Calculated properties

Q: What does DFT (r2SCAN) give for BaLi8Pd (Fm-3m, cubic)?
A: The density is 1.95 g/cm³, the energy above competing phases is 58 meV/atom, the cohesive energy is 1.94 eV/atom and the states at Fermi level is 0.46 per eV per atom.